Simulation summary

With r2SCAN, we obtain for CaLaO(BO3) [Pnma, No. 62] a magnetization M of 0.0 Bohr magnetons per atom. With r2SCAN+rVV10, we obtain for LiBiCl4 [I41/a, No. 88] a ρ_calc of 4.25 g/cm^3, a formation energy with respect to competing phases of 13 meV/atom and a cohesive energy per atom of 3.08 eV/atom. With r2SCAN, we obtain for Li6CaAlSi [P3m1] a magnetization M of 0.0 Bohr magnetons per atom. With HSE06, we obtain for Mg2WRe2O12 [Pbcn, No. 60] a theoretical smallest direct gap of 4.59 eV. With isotropic Eliashberg theory in PBEsol, we obtain for HgIn3 [R-3m, No. 166] a superconducting critical temperature Tc from the isotropic Eliashberg equations of 4.4 K. With PBE, we obtain for LuYIr2 [Fm-3m] a ρ_calc of 13.74 g/cm^3, a formation energy with respect to competing phases of 8 meV/atom, a cohesive energy per atom of 6.59 eV/atom and a DOS(EF) of 0.40 per eV per atom. With PBE, we obtain for NaAu3Bi2 [P3m1, No. 156] a theoretical Eg of 0.0 eV. Calculations on Pb2(NO3)F3 [Cm, No. 8] with r2SCAN+rVV10 yield a magnetization M of 0.0 Bohr magnetons per atom. With r2SCAN, we obtain for NaTl2GaF6 [P21, No. 4] a theoretical Eg of 4.1 eV. With vdW-DF-cx, we obtain for TaWTe4 [Pm, No. 6] a ρ_calc of 9.61 g/cm^3 and a DOS(EF) of 0.47 per eV per atom. Calculations on Cu3Si4P7 [Imm2, No. 44] with r2SCAN yield a ΔHf of -0.2 eV/atom. Calculations on KSc2F7 [Cmmm, No. 65] with r2SCAN yield a ρ_calc of 3.12 g/cm^3, a formation energy with respect to competing phases of -23 meV/atom and a cohesive energy per atom of 5.57 eV/atom.